First-principles data

delta-TaN by HSE → calculated band gap with spin-orbit coupling 0.00 eV [experimental value: band gap = 0 eV (NaCl type, a metal, no gap)]